Simulation summary

Formula; Case; Method; Remark; Transition-state energy relative to that on the clean surface, both referenced to the gas phase [eV]
reaction N2H4* → 2 NH2* on Ru(0001) precovered with 1.3 hfac per nm²; 1.59 nm² cell, hfac: hexafluoroacetylacetonate; rev-vdW-DF2; "this method missed its lab check on clean surfaces' barriers; the clean surface's cell may differ in width"; -0.45
the reaction Si2Cl6* → SiCl2SiCl3* + Cl* on Ni-terminated δ-Ni2Si(100) (axes b < a < c) precovered with 1.9 CH2CHCH2 per nm²; 1.05 nm² cell; rev-vdW-DF2; "this method missed its lab check on clean surfaces' barriers; the saddle is mainly another motion than the bond's breaking; the clean surface's value is doubtful"; 0.05
the reaction CH3CH(CH3)OH* → CH3C(CH3)OH* + H* on Ir(111) precovered with 1.9 (EtCp) per nm²; 1.61 nm² cell; RPBE//rev-vdW-DF2; "it binds differently on the clean surface; the clean surface's cell may differ in width"; 0.10
reaction Al(CH3)2Cl* → Al(CH3)Cl* + CH3* on Al-terminated θ-CuAl2(001) precovered with 1.1 iPr-amd per nm²; 1.83 nm² cell, iPr-amd: N,N'-diisopropylacetamidinate; rev-vdW-DF2; "this method missed its lab check on clean surfaces' barriers; the clean surface's cell may differ in width"; 0.10
H abstraction from BH3* forming BH2* and H* on Mo(110) functionalized with 2.3 acac per nm²; 1.75 nm² cell, acac: acetylacetonate; r²SCAN+rVV10//rev-vdW-DF2; "the same calculation in rev-vdW-DF2 missed its lab check on clean surfaces' barriers; the layer has a lower arrangement that the search missed; the barrier may be too high, as the path starts above the reactants' lowest state; the clean surface's cell may differ in width"; -0.04
MoF6(a) → MoF5(a) + F(a) on Si-terminated Mo3Si(110) predosed to a coverage of 14.8 H atoms/nm²; in-plane cell area 1.35 nm²; optB88-vdW//rev-vdW-DF2; "the same calculation in rev-vdW-DF2 missed its lab check on clean surfaces' barriers; it binds differently on the clean surface"; -0.16
reaction SiH3N(CH3)2* → SiH2N(CH3)2* + H* on Si-terminated PtSi(011) (axes b < a < c) precovered with 3.8 N(CH3)2 per nm²; in-plane cell area 1.58 nm²; rev-vdW-DF2; "this method missed its lab check on clean surfaces' barriers; it binds differently on the clean surface"; 0.94
Si3H8(ads) → SiH3SiH2SiH2(ads) + H(ads) on iPr-dad-precovered (0.6 nm⁻²) Co/Si-terminated CoSi(100); 1.56 nm² cell, iPr-dad: 1,4-diisopropyl-1,4-diazabutadiene; rev-vdW-DF2; "this method missed its lab check on clean surfaces' barriers; the clean surface's value is doubtful; the clean surface's cell may differ in width"; 0.10
elementary step SiH3CH3* → SiH2CH3* + H* on tetragonal MoSi2(112) (Si termination) with N(CH3)2 pre-adsorbed at 4.0 per nm²; in-plane cell area 1.24 nm²; rev-vdW-DF2; "this method missed its lab check on clean surfaces' barriers; the barrier may be too high, as the path starts above the reactants' lowest state; the saddle has no imaginary mode on a rigid slab; the barrier may be too low, as DFT didn't follow the whole path; it binds differently on the clean surface"; 0.69
reaction Sc(Me-amd)Cp2* → ScCp2* + Me-amd* on Al/Sc-terminated Al3Sc(111) precovered with 2.0 Me-amd per nm²; 2.03 nm² cell, Me-amd: N,N'-dimethylacetamidinate; RPBE//rev-vdW-DF2; "it binds differently on the clean surface; the clean surface's value is doubtful"; 3.47
reaction Rh(Me-amd)(CO)2* → Rh(Me-amd)(CO)* + CO* on Rh(111) precovered with 7.6 CO per nm²; 1.57 nm² cell, Me-amd: N,N'-dimethylacetamidinate; RPBE//rev-vdW-DF2; the top lies below the separated reactants or products; 1.72
the reaction Ni(CH2CHCH2)(Cp)* → Ni(Cp)* + CH2CHCH2* on Ni/Si-terminated NiSi(111) precovered with 4.3 I per nm²; 1.16 nm² cell; RPBE//rev-vdW-DF2; "the layer rearranges into a higher form than its reference, and a lower one may exist; the clean surface was searched harder than the layer; it binds differently on the clean surface"; 2.30
the reaction TiBr4* → TiBr3* + Br* on Al-terminated Al3Ti(110) precovered with 5.7 C2H5 per nm²; 1.4 nm² cell; rev-vdW-DF2; "this method missed its lab check on clean surfaces' barriers; the barrier may be too high, as the path starts above the reactants' lowest state; the program warned about an electronic state; the layer rearranges into a higher form than its reference, and a lower one may exist; only an estimate, as no saddle converged; it binds differently on the clean surface; the clean surface's value is doubtful"; 2.84
surface reaction Ta(CH3)3Cl2* → Ta(CH2)(CH3)2Cl2* + H* on aluminum-terminated Al3Ta(110) precovered with 3.6 CH3CH(CH2)CH3/nm²; in-plane cell area 1.4 nm²; RPBE//rev-vdW-DF2; "the layer rearranges into a higher form than its reference, and a lower one may exist; it binds differently on the clean surface"; 2.30
the reaction Co(tmeda)Cl2* → CoCl2* + tmeda* on Si-terminated CoSi2(111) precovered with 8.1 Cl per nm²; 1.49 nm² cell, tmeda: tetramethylethylenediamine; optB88-vdW//rev-vdW-DF2; "the same calculation in rev-vdW-DF2 missed its lab check on clean surfaces' barriers; the surface itself rearranges; the clean surface was searched harder than the layer; only an estimate, as no saddle converged; it binds differently on the clean surface"; 2.87
dissociation of adsorbed SiH3N(CH3)2 into adsorbed SiH2N(CH3)2 and H on Cl-covered, Si-terminated tetragonal WSi2(112) (8.0 Cl nm⁻²); in-plane cell area 1.24 nm²; rev-vdW-DF2; "this method missed its lab check on clean surfaces' barriers; the layer has a lower arrangement that the search missed; the surface itself rearranges; may include a further rebuilding of the surface; it binds differently on the clean surface"; 2.05
reaction SiH3N(CH3)2* → N(CH3)2* + SiH3* on Si-terminated TaSi2(10-12) precovered with 3.9 N(CH3)2 per nm²; in-plane cell area 1.53 nm²; r²SCAN+rVV10//rev-vdW-DF2; "the same calculation in rev-vdW-DF2 missed its lab check on clean surfaces' barriers; the barrier may be far too high, as the path may not begin at the reactant's lowest pose; the layer rearranges into a higher form than its reference, and a lower one may exist; a lower path, on which other bonds change too, may exist; it binds differently on the clean surface"; 2.21
the reaction Ti(CH3)2Cp2* → Ti(cyclo[CCHCHCHCH])(CH3)2(Cp)* + H* on Si-terminated C54-TiSi2(111) precovered with 8.8 Cl per nm²; 1.82 nm² cell; r²SCAN+rVV10//rev-vdW-DF2; "the same calculation in rev-vdW-DF2 missed its lab check on clean surfaces' barriers; the barrier may be far too high, as the path may not begin at the reactant's lowest pose; the surface itself rearranges; counts from the reactant's rearranged layer; the top may be too high, as its layer is in a higher form than the reactant's; may include a further rebuilding of the surface; it binds differently on the clean surface"; 1.82
SiH3N(CH3)2* → N(CH3)2* + SiH3* on Si-terminated NbSi2(10-12) with 13.7 preadsorbed Si atoms/nm²; in-plane cell area 1.53 nm²; RPBE//rev-vdW-DF2; "the layer has a lower arrangement that the search missed; the surface itself rearranges; it binds differently on the clean surface"; 0.80
the reaction Ti(CH3)Cl3* → Ti(CH2)Cl3* + H* on Al-terminated γ-TiAl(110) precovered with 6.6 C2H5 per nm²; 1.37 nm² cell; rev-vdW-DF2; "this method missed its lab check on clean surfaces' barriers; the surface itself rearranges; the layer rearranges into a higher form than its reference, and a lower one may exist; may include a further rebuilding of the surface; it binds differently on the clean surface"; 3.23
AlH(CH3)2* → Al(CH3)2* + H* on Al/Ir-terminated IrAl(110) with 2.9 preadsorbed CH2CHCH2 per nm²; in-plane cell area 1.02 nm²; optB88-vdW//rev-vdW-DF2; "the same calculation in rev-vdW-DF2 missed its lab check on clean surfaces' barriers; an earlier saddle may be higher; the clean surface's value is doubtful"; 0.85
reaction Ru(Me-amd)2(CO)2* → Ru(CH3NC(CH3)NCH2)(Me-amd)(CO)2* + H* on Al-terminated RuAl(100) precovered with 2.5 CH3 per nm²; 1.61 nm² cell, Me-amd: N,N'-dimethylacetamidinate; optB88-vdW//rev-vdW-DF2; "the same calculation in rev-vdW-DF2 missed its lab check on clean surfaces' barriers; the barrier may be far too high, as the path may not begin at the reactant's lowest pose; it binds differently on the clean surface"; -0.68